Calculated properties

With r²SCAN+rVV10, we obtain for GaSe (gallium monoselenide) (C2/m, no. 12) an electron effective mass of 0.31 m_e. Measurements on GaSe (hexagonal, P63/mmc) find an electron mass of 1.6 m_e (along c).